| Formula | Symmetry | Functional | Remark | ΔEf [eV/atom] | experiment |
|---|---|---|---|---|---|
| Pb4CdS4Se | R3m, #160 | r2SCAN+rVV10 | - | -0.7 | - |
| Sn4Te2S3Se3 | P3m1 | r2SCAN+D3(BJ) | - | -0.4 | - |
| Hg2Zn3S2Te3 | R3m, #160 | DFT-r2SCAN | - | -0.4 | - |
| FeB-type TiSi | - | rev-vdW-DF2 | doubtful: it includes the strain energy of another functional's geometry | -0.7 | formation enthalpy -164.6 kJ/mol (298 K) |
| Al2SiSe | I-42d, #122 | r2SCAN+D3(BJ) | - | -0.3 | - |
| Nb2Al3 | Fdd2, #43 | SOGGA | doubtful: it includes the strain energy of another functional's geometry | -0.3 | - |
| YTaN2O | Fmm2, #42 | DFT-PBEsol | - | -2.0 | - |
| GeC2O4 | C2/c, #15 | rVV10 | - | -1.2 | - |
| AgTaNb2W4 | C2/m | DFT-r2SCAN | - | 0.2 | - |
| Nb3V3Ir2 | R32, #155 | PET-MAD-S 1.6 (machine-learned potential) | - | -0.5 | - |
| MoB4 | P6_3/mmc, #194 | DFT-HSE06 | - | -0.3 | - |
| Mg2WPt3 | P4/mmm | MACE-MPA-0 (machine-learned potential) | - | -0.6 | - |